DFT results

r2SCAN predicts that an In atom (bonded to 6 O; 3.96 Å from the defect) at interstitial H (charge -1; as H on metal; nearest metals Zn at 1.7 Å, In at 1.9 Å, Zn at 2.9 Å, In at 2.9 Å and In at 3.4 Å) in low-density amorphous structure of InGaZnO4 at 5.53 grams per cubic centimetre (remark: such values missed their lab check, which had only other elements; a learned potential made the glass; usually not the lowest form at this charge; the sign means little, as η is near 1) has a ¹¹⁵In C_Q of -145 MHz and an asymmetry ηQ of the quadrupole coupling tensor of 0.95.